Computed values

Compound & Symmetry & Case & Functional & Cell volume per atom [Å³ per atom] \\
\hline
ordered Ge$_{0.75}$Si$_{0.25}$O$_2$ & R$\bar{3}$ & +2.4% biaxial strain in the (0001) plane & GGA-PBEsol & 8.7 \\